Calculated properties

| crystal | symmetry | method | a-axis lattice constant [Å] | c [Å] | density ρ [g cm⁻³] | ⟨d_NN⟩ [Å] | mean nearest-neighbour (NN) distance of cobalt for a coordination number of 6 [Å] |
|---|---|---|---|---|---|---|---|
| Co4LaZn | P-6m2 | DFT-PBEsol | 5.035 | 3.898 | 8.538 | 2.502 | 2.436 |